Computed values

| formula | case | method | remark | mean initial-state O 1s binding-energy shift (relative to the same atoms without the defect) [eV] |
|---|---|---|---|---|
| InGaZnO4 in a low-density amorphous state at 5.53 g/cm³ | 10 non-hydroxyl O atoms (those within 4 Å of the defect) at interstitial H (charge -1; as a hydroxyl; nearest metals Ga at 2.4 Å, Zn at 2.5 Å, Ga at 2.7 Å, In at 2.9 Å and Zn at 3.0 Å) | r2SCAN meta-GGA | not checked against measurements; a learned potential made the glass; metals trap two of the electrons, and in HSE06 such forms are almost never as stable as charge +1; includes a lasting rearrangement of the glass; without the cell's charged background, about 0.2 eV higher per unit of positive charge | -0.23 |